B2 TiZn(110), 8.8 Å slab by SevenNet-l3i5 (machine-learned potential) => surface energy γ 1.32 J/m^2